First-principles data

With DFT (r2SCAN), we obtain for an O atom (bonded to 3 In and 1 Zn; 3.45 Å from the defect) at interstitial H (charge -1; as a hydroxyl; nearest metals Zn at 2.3 Å, Zn at 2.6 Å, Zn at 2.6 Å, Zn at 2.6 Å and Zn at 2.7 Å) in a-In-Zn-O (cation ratio In:Zn = 1:2) (remark: not checked against measurements; a learned potential made the glass; it may ionize in a larger cell; metals trap two of the electrons, and in HSE06 such forms are almost never as stable as charge +1; without the cell's charged background, about 0.2 eV higher per unit of positive charge; with the core hole its sign may differ) a ΔEB(O 1s, initial state) with respect to the pristine-film O average of -0.05 eV and an initial-state chemical shift of the O 1s XPS binding energy from the same atom's defect-free value of 0.04 eV.

Calculations on the asymmetric Σ75 CSL boundary (3 -4 0)/(2 -11 10) (52.2°) with F solute atoms in BCC Mo (lowest configuration found in the search, areal density 1.34 solute atoms/nm²) with r2SCAN + Landauer transport (remark: this method missed its lab check on pure metals' clean boundaries) yield an additional specific resistance due to the solute of 0.085 fΩ m², an area-specific resistance of 1.03 fΩ m², a mean electron reflectivity seen from the (3 -4 0) grain of 55.1 %, a mean electron reflectivity seen from the (2 -11 10) grain of 54.4 % and a conductance per area from the Landauer formula of 0.5324 ×10¹⁵ S/m².

With DFT (r2SCAN), we obtain for a Ga atom (neighbours O at 1.78, 1.89 and 1.92 Å; nearest metal Ga at 2.97 Å; 1.65 Å from the defect) with the most spin in its sphere at an O vacancy (charge +1; the missing O was bonded to 4 Ga; nearest metals Ga at 1.7 Å, Ga at 2.1 Å, Ga at 2.2 Å, Ga at 2.3 Å and Ga at 3.3 Å) in Ga2O3 in the amorphous state (remark: not checked against measurements; a learned potential made the glass; this method's Ga and In couplings were 30 to 70% too small in two measured radicals; the isotropic part lacks core polarization; this form is never the stable one in HSE06) a Fermi contact term of the ⁶⁹Ga nucleus of 2731 MHz, a principal ⁶⁹Ga hyperfine coupling constant of smallest magnitude of 2654 MHz, a ⁶⁹Ga hyperfine tensor eigenvalue of second-largest magnitude of 2655 MHz and a ⁶⁹Ga HFC tensor principal value of greatest magnitude of 2883 MHz.

Calculations on the gas-phase dissociative ionization e⁻ + AlMe(SH) → AlMe⁺ + SH + 2 e⁻ with ωB97M-V//ωB97X-D3(BJ) (remark: not checked against measurements) yield an Eth (thermochemical, 0 K) of 10.17 eV.

With r2SCAN+rVV10, we obtain for the reaction N-H* + MoF6 → N-MoF5* + HF on AlN(0001) with 3/4 ML NH2 and 1/4 ML NH3 on the top-layer Al atoms (A = 1.00 nm² per cell) (remark: other bonds change too; the polar slab has an unscreened field) a Mo-N distance of the bond formed in the reaction, in the product geometry of 1.79 Å.

Calculations on dissociation of adsorbed C2H2 into CHC* and H* on Si-terminated t-WSi2(112) (tetragonal) with harmonic transition-state theory on optB88-vdW//rev-vdW-DF2 (remark: the same calculation in rev-vdW-DF2 missed its lab check on barriers) yield a log10(kf/s⁻¹) at 200 °C of 4.8, a log10(kf/s⁻¹) at 300 °C of 6.3, a log10(kf/s⁻¹) at 400 °C of 7.4, a log10 of the site-normalized backward rate constant in s⁻¹ at unit coverages, 300 °C of 1.9 and a log10 of the fraction of gas-phase collisions with the surface that lead to reaction at 300 °C of 0.0.

Calculations on the gas-phase silylation MoCp(CO)2(NO) + SiH4 → Mo(SiH3)(CO)2(NO) + CpH with r2SCAN-D4//ωB97X-D3(BJ) (remark: not checked against measurements) yield a ΔHr(T = 298 K) of 261.8 kJ/mol.

With DFT (r2SCAN), we obtain for oxygen at the coincidence interface of rhodium (111) with silicon-terminated 3C-SiC(111) (area per solute 0.75 nm², supercell with 4:3 surface cells, rotation angle 30°, in-plane strains in SiC of 0.7% and 0.7%) (remark: this method missed its lab check; an idealized interface, with no sites tried inside the SiC; the conductor would break within itself first) a Rice-Wang strengthening energy per solute atom (positive = strengthening, negative = embrittling), solute remaining on the Rh surface of -1.30 eV and a solute-induced change in work of separation, with the solute on the Rh side after fracture of -0.28 J/m^2.

With r2SCAN+rVV10, we obtain for the polar Pca2₁ phase of Hf0.5Zr0.5O2 with 6.25 cat.% Ti (in-plane lattice fixed to the polar phase's (111) plane at +1% biaxial strain, most stable orientation of this phase, one Hf15Zr15Ti2O64 special quasirandom structure) an ECN of Ti of 5.6, an average bond distance of Ti to its bonded neighbors of 1.996 Å, an ECN of Hf of 6.7, an average bond distance of Hf to its bonded neighbors of 2.133 Å, an ECN of Zr of 6.7 and an average bond distance of Zr to its bonded neighbors of 2.147 Å.

With harmonic transition-state theory on rev-vdW-DF2, we obtain for the reaction Ta(NH)Br3* + H* → Ta(NH)Br2* + HBr* on N-terminated ε-TaN(10-11) (remark: this method missed its lab check on barriers; the path may rise further; only an estimate, as no saddle converged) a 200 °C forward rate constant per site at unit coverages, log10(k/s⁻¹) of -32.9, a 300 °C forward rate constant per site at unit coverages, log10(k/s⁻¹) of -24.4, a 400 °C forward rate constant per site at unit coverages, log10(k/s⁻¹) of -18.3 and a log10 of the site-normalized backward rate constant in s⁻¹ at unit coverages, 300 °C of -10.8.

Calculations on the gas-phase reaction Al(CH3CH(CH2)CH3)Cl2 → Al(CH3CHCH2)Cl2 + CH3 with a collision-limit estimate on ωB97M-V//PBE0-D3(BJ) with Lindemann falloff (remark: not checked against measurements) yield a log10(k_max / s⁻¹) at 300 °C in 100 Pa N2, with k_max an upper bound on the rate constant of -11.3.

With ωB97M-V//PBE0-D3(BJ), we obtain for the gas-phase reaction cyclo[CH(SiCl3)CHCHCHCH] → cyclo[C(SiCl3)CHCHCHCH] + H (remark: not checked against measurements) a ΔHr(T = 298 K) of 346.2 kJ/mol.